Calculated properties

Ge2Sb2SeTe4 (space group Cm), (010) surface, 11.8 Å film by HSE06 → electron affinity 3.81 eV